Calculated properties

compound, symmetry, system, theory, largest displacement of a host atom [Å]
VNb4S8, #194, "neutral native sulfur interstitial (S(i)), 26 atoms per supercell", GGA-PBEsol, 0.328
Ga3BAs4, #215, "neutral interstitial hydrogen atom (H(i)), 32 atoms per supercell", GGA-PBE, 0.843
SnZrBa2O6, #123, "neutral native tin interstitial (Sn(i)), 30 atoms per supercell", GGA-PBEsol, 0.792
MoWNb2Se8, #25, "neutral interstitial helium atom (He(i)), 24 atoms per supercell", r²SCAN+D3(BJ), 0.132
InCdYO4, #160, "neutral native oxygen interstitial (O(i)), 28 atoms per supercell", LDA, 1.826
Ga2NAs, #156, "neutral gallium monovacancy (V(Ga)) (4-fold site), 36 atoms per supercell", r²SCAN, 0.424
antimony sulfoiodide, #62, "neutral native sulfur interstitial (S(i)), 24 atoms per supercell", PBE+D3(BJ), 1.333
zinc blende cadmium telluride, -, "neutral interstitial oxygen atom (O(i)), 32 atoms per supercell", GGA-PBE, 0.513
Zr2PbMgS6, #6, "neutral native lead interstitial (Pb(i)), 30 atoms per supercell", GGA-PBEsol, 0.483
ZnCdS2, #156, "neutral native zinc interstitial (Zn(i)), 36 atoms per supercell", r²SCAN, 0.127
Zr3N4, I41/amd, "neutral Cu interstitial, 28-atom cell", GGA-PBE, 1.302
TaScBa2O6, #38, "neutral interstitial copper atom (Cu(i)), 30 atoms per supercell", GGA-PBE, 0.520